First-principles data

scalar-relativistic PBE0 gives a two-atom system of uncharged Al and Ca in free space (lowest-energy state found, classical scattering from the repulsive branch, as a function of c.m. collision energy) (remark: not checked against measurements) a momentum-transfer cross section at 100 eV of 3.35 Å², a momentum-transfer cross section at 300 eV of 1.75 Å², a momentum-transfer cross section at 1000 eV of 0.756 Å² and a momentum-transfer cross section at 3000 eV of 0.325 Å². scalar-relativistic CCSD(T) gives a two-atom system of uncharged S and W in free space (lowest-energy state found, classical scattering from the repulsive branch, as a function of c.m. collision energy) (remark: not checked against measurements; less sure, as one determinant describes the pair poorly) a momentum-transfer cross section at 100 eV of 4.04 Å², a momentum-transfer cross section at 300 eV of 2.51 Å² and a momentum-transfer cross section at 1000 eV of 1.33 Å². scalar-relativistic CCSD(T) predicts that an isolated pair of neutral Ca and Y atoms (lowest electronic state found, classical scattering by the repulsive part of the potential, by centre-of-mass energy) (remark: not checked against measurements; less sure, as one determinant describes the pair poorly) has a momentum-transfer cross section at 100 eV of 4.37 Å², a momentum-transfer cross section at 300 eV of 2.56 Å² and a momentum-transfer cross section at 1000 eV of 1.28 Å². scalar-relativistic Hartree-Fock predicts that a system of two uncharged Se atoms in free space (lowest-energy state found, classical scattering from the repulsive branch, as a function of c.m. collision energy) (remark: not checked against measurements) has a momentum-transfer cross section at 100 eV of 4.26 Å², a momentum-transfer cross section at 300 eV of 2.58 Å², a momentum-transfer cross section at 1000 eV of 1.41 Å² and a momentum-transfer cross section at 3000 eV of 0.739 Å².